Calculations on a sheet of NbSn2SSe5 with DFT (PBEsol) (remark: doubtful) yield a vacuum work function of 5.40 eV.

Calculations on a 2D sheet of TiMo3S6Se2 with DFT (PBEsol) yield a vacuum work function of 5.81 eV.

Calculations on a 2D sheet of GeIn2Te4 (ε_biax = +1.5% in plane) with DFT (r2SCAN) yield a vacuum work function of 5.36 eV.

With DFT (r2SCAN), we obtain for a 2D sheet of tantalum disulfide a vacuum work function of 6.06 eV.

Calculations on a 2D sheet of NbSSe (ε_biax = +1% in plane) with DFT (PBE) (remark: doubtful) yield a vacuum work function of 6.03 eV.

With DFT (PBE), we obtain for a sheet of FeSe (remark: doubtful) a vacuum work function of 4.38 eV.

With DFT (PBE), we obtain for a 2D sheet of SnSTe (ε_biax = +0.5% in plane) (remark: doubtful) a vacuum work function of 5.76 eV.

With DFT (PBE), we obtain for a 2D sheet of VHfS2Se2 (uniaxially strained by +1% along a shortest lattice vector) (remark: doubtful) a vacuum work function of 5.50 eV.

Calculations on a sheet of TaSnS4 with DFT (PBEsol) yield a vacuum work function of 5.50 eV.

With DFT (PBEsol), we obtain for a 2D sheet of iron(II) bromide a vacuum work function of 5.12 eV.

Calculations on a 2D sheet of WSeTe with DFT (PBE) yield a vacuum work function of 4.55 eV.

With DFT (PBE), we obtain for a 2D sheet of Nb2Mo2S5Se3 a vacuum work function of 5.73 eV.

With SCAN, we obtain for a sheet of W2SSe3 (+0.5% biaxial strain in its plane) a vacuum work function of 5.29 eV.

Calculations on a 2D sheet of AgGaSSe with DFT (PBEsol) (remark: doubtful) yield a vacuum work function of 4.84 eV.

Calculations on a 2D sheet of ZrSnS2Se2 (uniaxially strained by -2% along a shortest lattice vector) with DFT (PBEsol) (remark: doubtful) yield a vacuum work function of 5.85 eV.

With DFT (r2SCAN), we obtain for a 2D sheet of TaWSe4 (ε_biax = +2.25% in plane) a vacuum work function of 5.49 eV.

Calculations on a sheet of WMo2ReS8 with RPBE yield a vacuum work function of 4.22 eV.

With rSCAN, we obtain for a 2D sheet of MoReTe4 a vacuum work function of 4.53 eV.

With DFT (PBE), we obtain for a 2D sheet of NbOS (ε_biax = +2.4% in plane) (remark: doubtful) a vacuum work function of 6.05 eV.

With WC, we obtain for a 2D sheet of VSnS2Se2 (remark: doubtful) a vacuum work function of 5.39 eV.

With DFT-LDA, we obtain for a 2D sheet of NbWS4 (ε_biax = +2% in plane) a vacuum work function of 6.23 eV.

Calculations on a 2D sheet of HfSnSe2S2 (uniaxially strained in-plane by +1.6%, normal to a shortest lattice vector) with TPSS (remark: doubtful) yield a vacuum work function of 6.08 eV.

Calculations on a 2D sheet of niobium ditelluride (ε_biax = -1.2% in plane) with rSCAN yield a vacuum work function of 5.17 eV.

Calculations on a 2D sheet of GeSb2Se4 (ε_biax = +1% in plane) with DFT-LDA (remark: doubtful) yield a vacuum work function of 5.91 eV.